Calculated properties

A surface Ti atom (bonded to 6 C; 2.2 Å below the surface's top heavy atom; one of 13 alike) of clean TiC(100) was studied in r2SCAN ΔSCF on r2SCAN+rVV10 geometries (remark: its lab check passed, but had no case like this; its calibration, in a metal, may not carry over), where its binding energy E$_{b}$ of the titanium 2p3/2 level with respect to the Fermi energy after calibration to one experimental line equals 454.36 eV. O-adsorbed Pt(111) (θ = 5.0 O/nm², initially adsorbate-free surface) (0.80 nm² cell) was studied in r2SCAN+rVV10 (remark: r2SCAN+rVV10's magnetism here may be an artefact), where its mean net atomic charge (Bader) before modification, surface Pt that gains 1 added O neighbors equals -0.05 e, its avg. Bader partial charge, surface Pt carrying 1 added O, after modification equals 0.24 e, its initial mean bond distance to back-bonded Pt neighbours, intact bonds, for surface Pt that takes up 1 added O equals 2.782 angstrom and its final mean length of surviving Pt–Pt back bonds at surface Pt coordinated by 1 added O equals 2.786 angstrom. Within RPBE-D3//r2SCAN+rVV10, RuO$_{4}$ adsorbed on silanol-terminated α-quartz SiO$_{2}$(0001), 9.7 geminal Si–OH nm⁻² (coverage 0.70 per nm², intact) (remark: the same calculation in r2SCAN+rVV10 missed its lab check) is found to have an energy of adsorption, negative when adsorption is favorable of -0.34 eV. CH$_{3}$* → CH$_{2}$* + H* on CH$_{3}$-precovered Mo(110) (7.1 CH$_{3}$/nm²) (1.12 nm² cell) was studied in harmonic transition-state theory on optB88-vdW//rev-vdW-DF2 (remark: the same calculation in rev-vdW-DF2 missed its lab check on clean surfaces' barriers; the layer rearranges into a higher form than its reference, and a lower one may exist), where its log10 of the backward rate constant in site⁻¹ s⁻¹ at 300 °C and unit coverages equals 5.1. Within rev-vdW-DF2 on r2SCAN+rVV10 geometries, one H2 molecule in glassy Al$_{2}$O$_{3}$ (remark: not checked against measurements; a learned potential made the glass) is found to have a median lowest-site insertion energy E$_{ins}$ (5 cells, free-gas reference, negative = bound) of 0.15 eV. gaseous MoCp2Br2 (name: dibromobis(cyclopentadienyl)molybdenum) was studied in ωB97X-D3(BJ), where its angle subtended at Mo by the centres of the cyclopentadienyl rings equals 137 deg. one Ru atom on free-standing graphene with a trivacancy was studied in RPBE on r2SCAN+rVV10 geometries (remark: the same calculation in r2SCAN+rVV10 missed its lab check), where its depth of the deepest binding site below the free-atom energy (positive if bound) equals 7.19 eV, its saddle-point energy for permeation relative to the free atom equals -6.64 eV, its lowest-energy-site energy with respect to an adatom on the pristine monolayer equals -6.27 eV and its transition-state energy of through-layer migration, adatom on the pristine layer as reference equals -5.72 eV. Within r2SCAN-D4/SMD//B3LYP-D4, the breaking of the Si-N bond by F⁻(aq) in silicon nitride modeled as the cluster Si(NHSiH$_{3}$)(OH)$_{2}$-NHSiH$_{3}$ (3 further explicit waters, etchant at 1 mol/L, associative path) (remark: this method missed its lab check; ωB97M-V's Si-N barriers are far below those from measured etch rates) is found to have a Gibbs energy of activation at 25 °C taken as the largest increase from the reactants or any preceding minimum of 50.5 kJ/mol and a log10(k$_{Eyring}$/s⁻¹) per bond at 25 °C with 1 mol/L etchant of 3.9.